First-principles data

1. tetragonal RbMg4Sb3 (space group No. 123), +0.5% uniaxial strain along [001]: mTASK mean electron mass 0.41 electron masses
2. Tl4CdHgSi2Se8 (space group P-42m): HSE06 mean electron mass 0.41 electron masses
3. rhombohedral CSe2 (space group No. 167): r2SCAN+D3(BJ) mean electron mass 1.66 electron masses
4. orthorhombic V2Se5 (space group No. 59): r²SCAN mean electron mass 0.95 electron masses
5. MgCd3Zn2S6 (space group P3m1), -1% biaxial strain in the (11-20) plane: GGA-PBEsol mean electron mass 0.17 electron masses
6. monoclinic Zn4SeTe2S (space group No. 8), +1.6% uniaxial strain along [001], other dimensions held: HSE06 mean electron mass 0.15 electron masses
7. tetragonal K2HgSiTe4 (space group No. 121), +0.75% uniaxial strain along [001]: GGA-PBEsol mean electron mass 0.29 electron masses
8. orthorhombic S (space group No. 63), at 1.5 GPa: r²SCAN mean electron mass 0.29 electron masses
9. orthorhombic CaSc2O4 (space group No. 62): GGA-PBEsol mean electron mass 0.95 electron masses
10. tetragonal AgBiOSe (space group No. 129): MGGAC mean electron mass 0.22 electron masses
11. rhombohedral AgNi2IO6 (space group No. 146): r²SCAN (remark: not the ground state) mean electron mass 0.36 electron masses
12. orthorhombic Na3PSe4 (space group No. 31): GGA-PBEsol mean electron mass 0.38 electron masses
13. tetragonal Ti2RuNiBi2 (space group No. 122), +1.6% biaxial strain in the (001) plane, other dimensions held: GGA-PBEsol mean electron mass 0.95 electron masses
14. Na2InGaS4 (space group Amm2): WC mean electron mass 0.23 electron masses
15. triclinic C7H5Br2NO2 (space group No. 2), at 2 GPa: r2SCAN+D3(BJ)-ATM (remark: doubtful) mean electron mass 4.91 electron masses
16. orthorhombic Li2SiTe3 (space group No. 44): r²SCAN mean electron mass 0.32 electron masses